DFT (r2SCAN) predicts that ZrCoGeH [P4/nmm] has a volumetric mass density of 7.74 g/cm3, a formation energy with respect to competing phases of -20 meV atom⁻¹, an atomisation energy per atom of 4.71 eV per atom and an electronic density of states at the Fermi level N(E$_{F}$) of 0.38 per eV per atom. DFT (PBE) gives MnAu [P4/mmm] a volumetric mass density of 12.73 g/cm3, a formation energy with respect to competing phases of 29 meV atom⁻¹, an atomisation energy per atom of 3.52 eV per atom and an electronic density of states at the Fermi level N(E$_{F}$) of 0.48 per eV per atom.